Within DFT (r2SCAN), H bound to the Rh vacancy in RhSi (rhodium monosilicide) [Pnma] (H coordinated by 1 Rh and 1 Si) is found to have a smallest ħω of the three localized H modes in a rigid host lattice of 73 meV, a ħω_2 of H in the frozen host (ω_1 ≤ ω_2 ≤ ω_3) of 126 meV and a highest of the three localised-mode energies of hydrogen (frozen host) of 195 meV. Within DFT (r2SCAN), H bound to the Al vacancy in TiAlN2 [I4_1/amd] (H with 1 NN N, one host atom moved: Ti_Ti → Ti_Al) is found to have a smallest ħω of the three localized H modes in a rigid host lattice of 103 meV, a ħω_2 of H in the frozen host (ω_1 ≤ ω_2 ≤ ω_3) of 104 meV and a highest of the three localised-mode energies of hydrogen (frozen host) of 399 meV. H bound to the W vacancy in WN (tungsten mononitride) [Pm-3m] (H coordination: 3 W, host N off-site) was studied in DFT (r2SCAN), where its smallest ħω of the three localized H modes in a rigid host lattice equals 97 meV, its ħω_2 of H in the frozen host (ω_1 ≤ ω_2 ≤ ω_3) equals 110 meV and its highest of the three localised-mode energies of hydrogen (frozen host) equals 170 meV. H bound to the Ni vacancy in NiAl (nickel monoaluminide) [Pm-3m] (H at a site neighboring 1 Ni) was studied in DFT (r2SCAN), where its smallest ħω of the three localized H modes in a rigid host lattice equals 95 meV, its ħω_2 of H in the frozen host (ω_1 ≤ ω_2 ≤ ω_3) equals 95 meV and its highest of the three localised-mode energies of hydrogen (frozen host) equals 193 meV. H bound to the N vacancy in TiN (titanium mononitride) [Fm-3m] (H at a site neighboring 6 Ti) was studied in DFT (r2SCAN), where its smallest ħω of the three localized H modes in a rigid host lattice equals 105 meV, its ħω_2 of H in the frozen host (ω_1 ≤ ω_2 ≤ ω_3) equals 105 meV and its highest of the three localised-mode energies of hydrogen (frozen host) equals 105 meV. An interstitial H atom (H_i) in Al3Sc (scandium trialuminide) [Pm-3m] (alternative low-energy configuration, H coordinated to 3 Al and 1 Sc, 1.72 Å from the closest Al site of the defect-free lattice) was studied in DFT (r2SCAN), where its smallest ħω of the three localized H modes in a rigid host lattice equals 121 meV, its ħω_2 of H in the frozen host (ω_1 ≤ ω_2 ≤ ω_3) equals 121 meV and its highest of the three localised-mode energies of hydrogen (frozen host) equals 154 meV. H trapped at a vacancy of V in VC [Fm-3m] (H next to 5 V, host C displaced off the lattice sites) was studied in DFT (r2SCAN) (remark: run without spin, though r2SCAN would give the crystal moments), where its smallest ħω of the three localized H modes in a rigid host lattice equals 85 meV, its ħω_2 of H in the frozen host (ω_1 ≤ ω_2 ≤ ω_3) equals 87 meV and its highest of the three localised-mode energies of hydrogen (frozen host) equals 131 meV. Within DFT (r2SCAN), interstitial H (H_i) diffusion in TiSi (titanium monosilicide) [Pnma] (rate-limiting transition state for 3D diffusion, H with 1 Si and 2 Ti neighbors) is found to have a lower H vibrational frequency ħω normal to the jump path in a rigid host lattice of 137 meV and a vibrational quantum of H for the higher of two modes orthogonal to the reaction coordinate (rigid host) of 252 meV. Within DFT (r2SCAN), H bound to the Mo vacancy in MoC (molybdenum monocarbide) [P-6m2] (H at a site neighboring 1 C) is found to have a smallest ħω of the three localized H modes in a rigid host lattice of 78 meV, a ħω_2 of H in the frozen host (ω_1 ≤ ω_2 ≤ ω_3) of 136 meV and a highest of the three localised-mode energies of hydrogen (frozen host) of 290 meV. H migration by the interstitial mechanism in TaB2 [P6/mmm] (at the highest saddle for diffusion within the (001) plane, H next to 2 B) was studied in DFT (r2SCAN) (remark: the real crystal is probably full of vacancies, unlike this ideal one), where its lower H vibrational frequency ħω normal to the jump path in a rigid host lattice equals 177 meV and its vibrational quantum of H for the higher of two modes orthogonal to the reaction coordinate (rigid host) equals 235 meV.